[PBE] Hf4ZrS10, 2D sheet, uniaxial strain of +3% in the sheet plane, transverse to the shortest primitive vector: valence band maximum below the vacuum level = 6.38 eV
[HSE06] Ga2Te2Se, 2D sheet: valence band maximum below the vacuum level = 5.05 eV
[PW91] GeBi2Te4, sheet, -1.6% uniaxial strain in its plane, at right angles to a shortest lattice vector: valence band maximum below the vacuum level = 4.99 eV
[r2SCAN] CdI2, sheet, +1% biaxial strain in its plane: valence band maximum below the vacuum level = 6.76 eV
[HSE06@PBE] Sb2Se3, 2D sheet: valence band maximum below the vacuum level = 5.78 eV
[PBE] Bi2Te2S, 2D sheet, strained +4% along both in-plane axes: valence band maximum below the vacuum level = 5.70 eV
[HSE06@PBE] In2SeS, 2D sheet (remark: doubtful): valence band maximum below the vacuum level = 6.53 eV
[PBEsol] Al5Ga3Te4Se4, 2D sheet, strained -0.8% along both in-plane axes (remark: doubtful): valence band maximum below the vacuum level = 5.03 eV